{"compound": "CdZn5O6", "space_group": "P3m1", "system": "at 4 GPa", "method": "GGA-PBE", "calculated band gap [eV]": 0.21}
{"compound": "HfTaNi6", "space_group": "P-6m2, No. 187", "method": "MACE-MPA-0 (machine-learned potential)", "remark": "without LO-TO splitting", "highest-frequency Γ mode without LO–TO splitting [cm^-1]": 226}
{"compound": "Ag2CdIn", "space_group": "Pmm2, No. 25", "method": "GGA-PBE", "V/N [A^3/atom]": 20.2}
{"compound": "Al4P3As", "space_group": "Amm2", "method": "r2SCAN+rVV10", "remark": "doubtful: it includes the strain energy of another functional's geometry", "ΔEf [eV/atom]": -0.69}
{"compound": "Cd3Hf2SnO9", "space_group": "P3m1, No. 156", "method": "GGA-PBEsol", "remark": "doubtful: the gap is so narrow that the bands may be inverted", "directionally averaged hole effective mass (harmonic mean) [m0]": 5.385}
{"compound": "AlGaP2", "space_group": "P4/mmm, No. 123", "method": "GGA-PBEsol", "incompressibility [GPa]": 103}
{"compound": "In3GaSe3S", "space_group": "P3m1, No. 156", "method": "PBE+D3(BJ)", "V/N [A^3/atom]": 27.1}
{"compound": "cubic zinc-blende AlN", "system": "using the GaN cell parameters", "method": "r²SCAN", "calculated band gap [eV]": 3.87, "experimental value": "unstrained AlN (zinc blende, F-43m): band gap 5.34 eV (indirect)"}
{"compound": "SnBiSbSe4", "space_group": "R3m, No. 160", "method": "rev-vdW-DF2", "V/N [A^3/atom]": 28.0}
{"compound": "BiSbO4", "space_group": "Cmmm, No. 65", "system": "4 GPa", "method": "GGA-PBE", "lattice parameter along the a axis [Å]": 7.137, "b lattice parameter [Å]": 7.337, "length of lattice vector c [Å]": 3.298, "mass per unit volume [g cm⁻³]": 7.592, "average nearest-neighbour interatomic distance [Å]": 2.062, "d_min(O–first shell) [Å]": 1.961}
{"compound": "HfTaSi4", "space_group": "F222, No. 22", "method": "GGA-PBE", "DOS near EF (about ±0.2 eV) [states/eV per atom]": 0.216}
{"compound": "Pt4B3", "space_group": "C2/c, No. 15", "method": "GGA-PBEsol", "DOS near EF (about ±0.4 eV) [states/eV per atom]": 0.232}
{"compound": "AuAgZn2", "space_group": "Fm-3m, No. 225", "method": "PBE+SOC", "DOS near EF (about ±0.2 eV) [states/eV per atom]": 0.233, "⟨vF⟩ [10⁵ m/s]": 14.00}
{"compound": "rock-salt ScAs", "space_group": "Fm-3m, No. 225", "system": "(001) in-plane biaxial strain of +1%", "method": "GGA-PBE", "DOS near EF (about ±0.2 eV) [states/eV per atom]": 0.135, "strain energy Es [meV/atom]": 2.539, "mean in-plane stress (negative in compression) [GPa]": 1.990}
{"compound": "GeSi3O8", "space_group": "C2, No. 5", "system": "(001) in-plane biaxial strain of +3%", "method": "rigid-ion Morse (force field)", "strain energy Es [meV/atom]": 2.345, "mean in-plane stress (negative in compression) [GPa]": 0.593}
{"compound": "Cd6S3Se2Te", "space_group": "P4/mmm, No. 123", "system": "2 GPa", "method": "LDA", "remark": "doubtful", "DOS near EF (about ±0.4 eV) [states/eV per atom]": 0.182}